ZrCl4 adsorbed on a bare anatase TiO2(001) slab, coverage 0.78 per nm², intact by r2SCAN+rVV10 (remark: not checked against measurements; the real surface's reconstruction is left out; the surface is metastable, as it has a lower form; a bond of the surface opens) → adsorption energy (negative if bound) -4.10 eV
ordered Hf0.5Zr0.5O2 [P21], Fe_i, an ordered alloy, in the growth that favours it most, with chemical potentials relative to the elements of 0 eV for Fe by r2SCAN with HSE06 band edges (remark: a lower state may be missing; not checked against measurements) → defect formation energy of the -2 charge state for EF at the valence band edge 13.91 eV, defect formation energy at mid-gap 3.05 eV
a-GeS2, one CH4 molecule, at one cell's bottleneck, centred 2.28 Å from the nearest atom of the undisturbed glass, closest contact H to S 2.67 Å, at the transition state by r2SCAN+rVV10 (remark: a learned potential made the glass; what the saddle joins is unconfirmed; the barrier is only a lower bound for its path; one of the path's saddles is unconfirmed, so the barrier may be too low) → 7th largest harmonic wavenumber of the guest species with the host immobilized 1320 cm^-1, 8th largest harmonic wavenumber of the guest species with the host immobilized 1310 cm^-1, 9th largest harmonic wavenumber of the guest species with the host immobilized 1300 cm^-1, 10th largest harmonic wavenumber of the guest species with the host immobilized 340 cm^-1, 11th largest harmonic wavenumber of the guest species with the host immobilized 320 cm^-1, 12th largest harmonic wavenumber of the guest species with the host immobilized 230 cm^-1
amorphous ternary oxide containing indium and zinc in a mole ratio of 1 to 2, O atom (bonded to 1 In and 3 Zn; 3.73 Å from the defect) at an O vacancy (charge 0; the missing O was bonded to 2 In and 1 Zn; nearest metals In at 1.6 Å, Zn at 1.6 Å, In at 2.1 Å, Zn at 2.9 Å and Zn at 3.2 Å) by LAK on r2SCAN geometries (remark: such values missed their lab check; a learned potential made the glass) → nuclear quadrupole coupling constant C_Q of ¹⁷O 2.64 MHz
amorphous ternary oxide containing indium and zinc in a mole ratio of 2 to 1, In atom (bonded to 6 O at 2.03 to 2.59 Å), defect-free, quenched sample 4 by LAK on r2SCAN geometries (remark: such values missed their lab check, which had only other elements; a learned potential made the glass) → ¹¹⁵In NMR quadrupolar coupling parameter C_Q -349 MHz
Si(100)-(2×1), with one H on each dimer atom, then modified (added HF: 5.1 per nm²), recoil ejection of H from the surface, kick along the outward normal to the H atom, which has 1 H-Si bond to the surface and is outermost, 1.18 nm² cell at 0 K by RPBE on r2SCAN geometries (remark: the same calculation in r2SCAN missed its lab check on differences between elements' cohesive energies) → unrelaxed binding energy of H (cost of removal as a neutral atom, all atoms fixed) 3.71 eV
FeF3(01-12) surface at its five-coordinated site, reaction Fe* + 3 F* + 2 HCl(g) → Fe vacancy + FeFCl2(g) + 2 HF(g) at a top Fe atom (originally bonded to 5 F), 1.33 nm² cell by ωB97M-V//r2SCAN+rVV10 (remark: r2SCAN+rVV10 missed its lab check on which materials etch) → total reaction energy per atom removed 4.35 eV
wurtzite gallium nitride [P63mc], Sc_Ga–Mn_Ga, charge 0, spin 2, about Cs symmetry, nucleus: Ga with 4 N at 1.94 to 1.95 Å, 3.28 Å from the atom with the most spin, mean of 2 alike by DD-PBE0 on HSE06 geometries (remark: the isotropic part lacks core polarization) → A_iso(⁶⁹Ga) 12.5 MHz, ⁶⁹Ga anisotropic hyperfine parameter b (A∥ = a + 2b) 0.75 MHz